First-principles data

gallium nitride (GaN), P_N–Li_Ga complex, charge -1, spin 1/2, about C3v symmetry | DD-PBE0 on HSE06 geometries | sum of Ga atomic spin populations 0.07 electrons | sum of Li atomic spin populations 0.04 electrons | sum of N atomic spin populations 0.40 electrons | sum of P atomic spin populations 0.50 electrons